Calculated properties

- MgGaTi(PO₄)₃ (space group R3c): r²SCAN+U, quasi-harmonic to first order r2SCAN+U CTE along c at room temperature 9.0 10⁻⁶/K
- CuFeO₃ (space group R-3): r²SCAN+U, quasi-harmonic to first order r2SCAN+U CTE along c at room temperature 8.3 10⁻⁶/K